Simulation summary

Q: What does r2SCAN give for Mg3PdO2(BO3)2 (space group C2/m)?
A: The vibrational frequency with the highest IR intensity is 1131 cm-1, the IR intensity of the most intense mode is 2386 km/mol, the total IR intensity is 10112 km/mol and the highest longitudinal-optic (LO) polar mode frequency is 1483 cm-1.

Q: What does r²SCAN + spin-orbit coupling give for conduction electrons in lanthanum disilicate (space group C2/m)?
A: The peak relaxation-time-normalized power factor at 300 K is 3.4 ×10¹⁰ W/(m K² s), the peak relaxation-time-normalized power factor at 600 K is 8.6 ×10¹⁰ W/(m K² s) and the peak relaxation-time-normalized power factor at 900 K is 13 ×10¹⁰ W/(m K² s).

Task: estimate the r2SCAN result for dicobalt germanide (space group Pnma) (at 600 K) (remark: metallic, and in good metals electrons carry most of the heat; the lattice part leaves out scattering by electrons, so may be too high).
Answer: lattice thermal conductivity along the a axis within a single 100 nm grain 1.6 W m⁻¹ K⁻¹, phonon thermal conductivity in the b direction inside one 100 nm grain 2.5 W m⁻¹ K⁻¹ and lattice thermal conductivity along the c axis within a single 100 nm grain 2.1 W m⁻¹ K⁻¹

Task: estimate the r²SCAN+U result for molybdenum ferrite (space group C2/m) (at 600 K).
Answer: lattice contribution to the thermal conductivity 8.6 W m⁻¹ K⁻¹, monoisotopic lattice thermal conductivity 8.6 W m⁻¹ K⁻¹, lattice thermal conductivity at a grain size of 100 nm 5.7 W m⁻¹ K⁻¹, lattice thermal diffusivity αL 2.5 mm²/s, volumetric heat capacity at constant volume 3.38 MJ/(m³ K) and anharmonic linewidth/frequency (heat-capacity-weighted, %) 2.6

Q: What does r2SCAN give for CaMgP2O7 (space group P-1) (at 600 K)?
A: The third- to second-order force ratio F3/F2 in percent at classical thermal displacements is 18, the percent 4-phonon contribution to τ⁻¹ of heat-carrying phonons is 22 and the Wigner coherence term as a percentage of total κL is 49.

Task: estimate the r2SCAN result for YWN3 (space group Ama2) (at 300 K).
Answer: third- to second-order force ratio F3/F2 in percent at classical thermal displacements 13, percent 4-phonon contribution to τ⁻¹ of heat-carrying phonons 5 and Wigner coherence term as a percentage of total κL 4

Task: estimate the PBEsol + spin-orbit coupling result for CaIr2Ge2 (space group I4/mmm).
Answer: electrical resistivity along the a axis at 300 K 22 μΩ cm and ρc(300 K) 12 μΩ cm

Task: estimate the r²SCAN + spin-orbit coupling result for conduction electrons in bismuth selenoiodide (space group Pnma) (remark: The undoped crystal's own electrons and holes change the coefficient by 10 μV/K or more up to 10¹⁸ per cm³ at 900 K, and the second set's often at heavier doping and lower temperature too. Those values hang on the gap, and on giving electrons and holes the same relaxation time. r2SCAN usually makes a gap too narrow. HSE06 gives these bands a gap of 1.39 eV).
Answer: S (900 K, doping 1e+18 cm⁻³) -559 μV K⁻¹, S (900 K, doping 1e+19 cm⁻³) -462 μV K⁻¹, S (900 K, doping 1e+20 cm⁻³) -265 μV K⁻¹ and S (900 K, doping 1e+21 cm⁻³) -73 μV K⁻¹

Q: What does r2SCAN give for Mg6Ge2Si (space group Immm)?
A: The root-mean-square displacement of Mg along one axis at 298 K is 0.099 Å, the root-mean-square displacement of Ge along one axis at 298 K is 0.083 Å and the root-mean-square displacement of Si along one axis at 298 K is 0.084 Å.

Q: What does r2SCAN give for Nd4B4O11F2 (space group C2/c)?
A: The highest longitudinal-optic (LO) polar mode frequency is 1392 cm-1.

Task: estimate the r2SCAN result for matlockite-type strontium chlorofluoride.
Answer: percentage lattice strain Δa/a at 1% volume dilatation 0.31 and percent change in lattice parameter c per 1% change in volume 0.38

Q: What does r2SCAN give for MgAs2O4 (space group P42/mbc)?
A: The root-mean-square displacement of Mg along one axis at 0 K is 0.050 Å, the root-mean-square displacement of As along one axis at 0 K is 0.040 Å and the root-mean-square displacement of O along one axis at 0 K is 0.059 Å.